With r²SCAN with a full core hole, we obtain for an O atom (neighbours Ga at 1.85 Å (which has 4 O), In at 2.19 Å (6 O), In at 2.23 Å (6 O), In at 2.63 Å (6 O); 3.93 Å from the defect) at an O vacancy (charge +2; the missing O was bonded to 2 Ga and 1 Zn; nearest metals Ga at 2.3 Å, Zn at 2.4 Å, Ga at 2.4 Å, Ga at 3.1 Å and In at 3.5 Å) in amorphous InGaZnO₄ (1 eV broadening, energies calibrated against the measured ZnO peak) (remark: such values missed their lab check; a learned potential made the glass) an O K-edge absorption onset at a cross section of 0.25 Mb of 531.97 eV, a centroid energy of the O K-edge absorption spectrum between 528 and 548 eV of 538.29 eV, a X-ray absorption peak energy Ep (O K edge, 1st of 5 peaks) of 533.6 eV, an E_peak (O K-edge XAS, 2nd of 5 peaks) of 536.2 eV, a photon energy at the 3rd of 5 O K-edge absorption maxima of 537.9 eV and an energy of the 4th of 5 peaks in the oxygen K-edge X-ray absorption spectrum of 541.4 eV.